Calculated properties

Calculations on CH$_{3}$CH$_{2}$I(ads) → C$_{2}$H$_{5}$(ads) + I(ads) on Ru(0001) with 1.3 nm⁻² of preadsorbed 2,3-dimethylbutadiene (1.59 nm² cell, dmbd: 2,3-dimethylbutadiene) with optB88-vdW//rev-vdW-DF2 (remark: the same calculation in rev-vdW-DF2 missed its lab check on clean surfaces' barriers; further bonds break past the saddle) yield a transition-state energy relative to the adsorbed reactant of 0.16 eV and a reverse barrier referenced to the products adsorbed separately of 1.54 eV.